Computed values

At the r²SCAN level, YLuMg₂P₂O₂ (P2/m) shows a Mg-site bond length averaged over the 7 nearest neighbours of 2.705 angstrom.